Simulation summary

At the the study of a defect in HSE06 (on r²SCAN's structures) level, Mg<sub>Li</sub> in tetragonal Li<sub>3</sub>NaO<sub>2</sub> (P4/nmm, no. 129) shows a dopant donor level below the conduction-band bottom, by HSE06 of 0.27 eV and a defect's deepest level by HSE06, from the nearer band edge of 0.27 eV. According to the study of a defect in HSE06 (with r²SCAN's lattice and size correction), Si<sub>Al</sub> in orthorhombic dysprosium aluminate (remark: 4f levels left out) has a dopant donor level below the conduction-band bottom, by HSE06 of 0.89 eV, a defect's acceptor level by HSE06, above the valence-band top of 6.64 eV and a defect's deepest level by HSE06, from the nearer band edge of 0.89 eV. At the the study of a defect in HSE06 (in r²SCAN's lattice) level, Zr<sub>Sc</sub> in wolframite-type scandium tantalate shows a dopant donor level below the conduction-band bottom, by HSE06 of 0.50 eV, a defect's acceptor level by HSE06, above the valence-band top of 5.74 eV and a defect's deepest level by HSE06, from the nearer band edge of 0.50 eV. At the a hydrogen-like model (on r²SCAN's band mass) level, Ba<sub>Rb</sub> in triclinic Ta<sub>2</sub>Sr<sub>2</sub>Rb<sub>3</sub>Cs<sub>2</sub>O<sub>8</sub>F<sub>3</sub> (P-1, no. 2) (remark: a hydrogen-like estimate) shows a dopant donor level below the conduction-band bottom, by HSE06 of 0.05 eV and a defect's deepest level by HSE06, from the nearer band edge of 0.05 eV. According to the study of a defect in HSE06 (on r²SCAN's structures), F on O's site in BiPO4 (I41/amd) has a dopant donor level below the conduction-band bottom, by HSE06 of 1.45 eV, a defect's acceptor level by HSE06, above the valence-band top of 4.44 eV and a defect's deepest level by HSE06, from the nearer band edge of 1.45 eV. At the the study of a defect in HSE06 (with r²SCAN's lattice and size correction) level, F<sub>O</sub> in cubic sodium tungstate (Fd-3m, no. 227) shows a dopant donor level below the conduction-band bottom, by HSE06 of 2.54 eV, a defect's acceptor level by HSE06, above the valence-band top of 4.78 eV and a defect's deepest level by HSE06, from the nearer band edge of 2.54 eV. At the the study of a defect in HSE06 (on r²SCAN's structures) level, F on O's site in PaVO5 (Pnma) shows a dopant donor level below the conduction-band bottom, by HSE06 of 1.21 eV and a defect's deepest level by HSE06, from the nearer band edge of 1.21 eV.